Compound; Symmetry; Method; Remark; Enthalpy of formation [eV/atom]
Ag6Cu3Al2In; C2/m; DFT-HSE06; doubtful: it includes the strain energy of another functional's geometry; -0.02
W2NbS3Se3; #8; rVV10; -; -0.78
Na4Ag2SbBi; #38; SevenNet-l3i5 (machine-learned potential); -; -0.34
Cu2InSn; Pmc21; vdW-DF-cx; doubtful: it includes the strain energy of another functional's geometry; 0.00
InMg2CaO; #123; r2SCAN+D3(BJ); -; -1.26
W3ReSe4Te4; Imm2; DFT (LDA); doubtful: it includes the strain energy of another functional's geometry; -0.22
Al3AgNiCo; #139; DFT-HSE06; -; -0.35
IrRu9; #187; SCAN+rVV10; doubtful: it includes the strain energy of another functional's geometry; -0.01